Calculated properties

Formula	Symmetry	Case	Functional	Result
CsFe2PSb	Cmcm	-	GGA-PBEsol	density of states within about 0.4 eV of the Fermi energy 0.849 states/eV per atom; spin polarization around the Fermi energy -53.66 %; maximum local spin moment 0.729 μ_B
BaCaGa	P4/nmm	neutral interstitial O atom (O_{i}), periodic cell with 24 atoms	DFT-LDA	density of states within about 0.4 eV of the Fermi energy 1.130 states/eV per atom